Calculated properties

a free-standing (0001) film of 7 cation layers cut from wurtzite (P63mc) ZnO, 2×2 cell, with 2 × (OH⁻ added on the positive face and H⁺ added on the negative face), doped with 1 Ga for Zn and 1 N for O per 36 Å² cell, dopants in the middle layers | r2SCAN+rVV10 (remark: not checked against measurements) | distance between the closest pair of Ga and N atoms: 1.86 Å | mean bond-vector change far from the dopant atoms: 0.01 Å